1. C14H18Ag2Cl4N2 in No. 12, +1.5% biaxial strain in the (001) plane: HSE06+D3 computed band gap 1.61 eV
2. Ag3AsSe4 in No. 215: HSE06 hybrid DFT computed band gap 0.00 eV